1. Al(CH3CH(CH2)CH3)(CH3)* → Al(CH3)* + CH3CH(CH2)CH3* on the Al-terminated γ-TiAl(110) surface: rev-vdW-DF2 (remark: this method puts whole depositions too far uphill) reaction energy relative to isolated adsorbed species, without coadsorbate interactions -0.06 eV
2. H-transfer step from adsorbed BH2Br to the W(110) surface, BH2Br* → BHBr* + H*: r2SCAN+rVV10//rev-vdW-DF2 (remark: the same calculation in rev-vdW-DF2 missed its lab check) E_TS − E_IS, with the adsorbed reactant as initial state 0.46 eV, transition-state energy relative to the gas-phase reactant -2.96 eV